Calculated properties

According to DFT (r2SCAN), the rubidium calcium arsenide RbCaAs (P4/nmm) has a calculated minimum vertical gap between the valence and conduction bands of 2.02 eV.

According to DFT (r2SCAN), the (010) surface of ZnBe2O3 (Cc) has an ionization energy of 6.6 eV.

At the DFT (r2SCAN) level, a (001) slab of barium yttrium beryllium oxide BaY2BeO5 (I4/mcm) (a different cut) (remark: may be polar) shows a surface energy of 3.2 J/m^2.

According to r²SCAN+rVV10, CdP2H4 (I-42d) has a mass density of 2.42 g/cm³, a decomposition energy (negative if stable) of 11 meV atom⁻¹ and a cohesive energy of 2.61 eV/atom.

According to VASP (PBE), Ga in Si(001) at +3% strain under H at Δμ = −0.4 eV has a surface energy per unit area of 0.656 J/m^2, a surface-clearing potential of -0.960 eV, an average surface stress of 0.278 N/m, a distance to the nearest phase boundary of 0.23 eV and a ΔE (segregation) of -0.455 eV.

According to DFT (r2SCAN), a (30-31) slab of Li2Pt intermetallic (P6/mmm) has a work function Φ of 2.9 eV.

At the hybrid DFT (HSE06) level, K3Au3As2 (P-3m1) shows a calculated energy band gap of 2.1 eV.

At the DFT (PBE) level, a (001) slab of Ni5PtBe4 intermetallic (P4/nmm) (spin-restricted) shows a surface energy of 1.5 J/m^2.

According to r²SCAN+rVV10, CsNa2YCl6 (P21) has a V/N of 28 Å³/atom.

According to VASP (PBEsol with hybrid band edges), ZnTe with P impurities at 10^17.65 cm⁻³, grown at 750 °C under conditions corresponding to 0.5 on a scale from anion-poor (0) to anion-rich (1) has a common logarithm of the number of holes per cubic centimeter of 17.56, an acceptor depth of 0.0447 eV, a common logarithm of the compensating charge per cubic centimetre of 13.61 and a solute supersaturation Δμ of -0.350 eV.

Experimentally, MoN (phase not stated) has a density of 9180 kg/m³, or 9.18 g/cm³. According to r²SCAN+rVV10, δ1-molybdenum mononitride has a mass density of 9.11 g/cm³, a decomposition energy (negative if stable) of 129 meV atom⁻¹, a cohesive energy of 5.88 eV/atom and a density of states at the Fermi level of 0.52 per eV per atom.

According to r²SCAN+rVV10, the (110) surface of CoIrCl6 (F222) (no spin) has a surface energy of 0.5 J/m^2.

At the DFT (r2SCAN) level, CsLi3Pt6 intermetallic (P-62m) shows a magnetization M of 0.0 μB per atom.

According to r²SCAN+rVV10, inverse perovskite Ba3PbO (110) has a work function Φ of 1.8 eV.

At the VASP (LDA) level, 35 nm Si with [P] = 4×10²⁰ cm⁻³ on a background of [B] = 4×10¹⁸ cm⁻³ (anneal: 1175 °C, 0.001 s) shows a distance the dopant is driven in of 2.21 nm, a sheet resistivity of 148 Ω/sq, a doping abruptness at the junction of 0.532 nm/decade and an active dopant concentration at zero depth of 32.1 10¹⁹ cm⁻³.

In experiments on NaSi3BO8 (P-1), the density is 2.776 g/cm³ (reedmergnerite). At the DFT (PBEsol) level, NaSi3BO8 (P-1) shows a mass density of 2.74 g/cm³.